Simulation summary

crystal & symmetry & system & functional & result \\
\hline
CeCu2Pb2 & I4/mmm & - & PET-OMat-S (machine-learned potential) & atomic volume 24 Å^3/atom \\
lanthanum aluminum oxide & P2$_{1}$/m & - & r2SCAN & Debye temperature from elastic constants 477.4 K \\
Eu-Rh compound EuRh$_{2}$ & Fd$\bar{3}$m & under biaxial strain of -3.6% in the (001) plane, other dimensions fixed & BEEF-vdW & average DOS within approximately ±0.2 eV of the Fermi level 2.436 states/eV per atom; near-E$_{F}$ spin polarization 75.00 %; max. atomic spin moment m$_{s}$ 6.495 μB; ΔE vs. the undeformed cell 45.64 meV per atom; mean in-plane normal stress in the tension-positive convention -11.51 GPa \\
RePt3O6 & Cmmm & - & HSE06 & average DOS within approximately ±0.2 eV of the Fermi level 0.226 states/eV per atom \\